| Crystal | System | Method | Remark | ⁷¹Ga quadrupolar coupling constant C_Q [MHz] |
|---|---|---|---|---|
| a-InGaZnO4 obtained at a quenching rate of 3 K ps⁻¹ | Ga atom (bonded to 4 O; 2.68 Å from the defect) at interstitial H (charge +1; as a hydroxyl; nearest metals Zn at 2.4 Å, Zn at 2.5 Å, In at 2.7 Å, Ga at 2.7 Å and Zn at 2.8 Å) | HSE06 on r2SCAN geometries | such values missed their lab check; a learned potential made the glass; includes a lasting rearrangement of the glass | 26.1 |